First-principles data

H_i near the a-Al₂O₃/a-SiO₂ interface, 2.6 Å from interface 1 in a-Al₂O₃, bonded to 1 O for q = +1 and to 2 Al for q = -1
functional: hybrid DFT (HSE06)
remark: one site in one model; a metastable level; includes a wider rearrangement of the stack; the H stays a proton, with its electrons on the stack's own atoms; this method missed its lab check; includes rebonding
vertical level above valence band of amorphous Al2O3 (charge 0 to +1): 1.81 eV
relaxation energy after the vertical transition (charge 0 to +1): 3.04 eV
mass-weighted displacement ΔQ between the charge states (+1/0): 11.2 amu^½ Å